GaAsO4 (space group I41md), at 600 K | r²SCAN | lattice thermal conductivity (a): 5.8 W/(m K) | lattice thermal conductivity (b): 5.8 W/(m K) | lattice thermal conductivity (c): 9.0 W/(m K)
tungsten molybdenum selenide (WMo₂Se₆) (space group P3m1) | r2SCAN+rVV10 and r2SCAN | mean longitudinal polar phonon: 36 meV